RPBE run on titanium nitride TiN in Fm-3m, #225, ordered substitutional alloy with V occupying 1/8 of the Ti sites, neutral Ti7VN8 cell of symmetry Fm-3m, in tension along [100], other stresses relaxed (remark: not checked against measurements; earlier instabilities weren't tested; the pure host has one before its peak) finished: ideal tensile strength (first peak of the true stress) = 28.2 GPa, engineering tensile strain at the peak stress = 13.6 %
r2SCAN run on ideal, defect-free fcc Cu, pure uniaxial strain normal to (320) at 0 K, in the smallest cell, which cannot slip (remark: not checked against measurements) finished: ideal tensile strength (the highest normal stress) = 22.1 GPa
r2SCAN run on Σ3 (111)[1-10] symmetric tilt grain boundary in L12 Al3Sc, 40-site bicrystal supercell, smallest width 5.8 Å, 12 Å between boundaries, stretched along the boundary normal at 0 K with lateral dimensions fixed, 450 eV energy cutoff (remark: not checked against measurements; usually a few % past an instability) finished: ideal tensile strength (the highest normal stress) = 14.7 GPa
r2SCAN run on ruthenium silicide RuSi in Pm-3m, #221, tensile axis [111], superimposed isotropic tension held at 2 GPa, remaining stresses relaxed, with the hydrostatically expanded crystal as the stress and strain reference (remark: not checked against measurements; in r2SCAN an instability sets in before the peak) finished: ideal tensile strength (first peak of the true stress) = 20.3 GPa, engineering tensile strain at the peak stress = 22.5 %